Calculated properties

Within r2SCAN, half-Heusler TaRuSb is found to have a magnetic moment per atom of 0.0 μB/atom.
Pd5AlI2 [I4/mmm] was studied in r2SCAN+rVV10, where its magnetic moment per atom equals 0.0 μB/atom.
cadmium cyanamide [R-3m] was studied in r2SCANh, where its magnetic moment per atom equals 0.0 μB/atom.
Within r2SCAN, Sc3TaN4 [P2/c] is found to have a magnetic moment per atom of 0.0 μB/atom.
YFe5Si3 [P4/mmm] was studied in r2SCAN, where its magnetic moment per atom equals 1.3 μB/atom.
NaLuTi2O6 [Pmn21] was studied in r2SCAN, where its magnetic moment per atom equals 0.0 μB/atom.
Within r2SCAN+rVV10, Fe13Ge2 [P-1] is found to have a magnetic moment per atom of 2.2 μB/atom.
Within HSE06, zincblende cadmium telluride is found to have a magnetic moment per atom of 0.0 μB/atom.
Sr2PtGa [Amm2] was studied in vdW-DF-cx, where its magnetic moment per atom equals 0.0 μB/atom.
Rb2Sb3Te6 [C2/m] was studied in r2SCAN+rVV10, where its magnetic moment per atom equals 0.0 μB/atom.
Within r2SCAN, YMg2O3 [Immm] is found to have a magnetic moment per atom of 0.0 μB/atom.
Within r2SCAN, Ba4P [R-3m] is found to have a magnetic moment per atom of 0.2 μB/atom.
HgCd2S3 [Cc] was studied in r2SCAN+rVV10, where its magnetic moment per atom equals 0.0 μB/atom.
Mg2CdO3 [P-3m1] was studied in HSE06, where its magnetic moment per atom equals 0.0 μB/atom.
Ni3Sn4 [C2/m] was studied in PBEsol, where its magnetic moment per atom equals 0.0 μB/atom.
Within r2SCAN+rVV10, CuIn3P2S2 [P-4m2] is found to have a magnetic moment per atom of 0.0 μB/atom.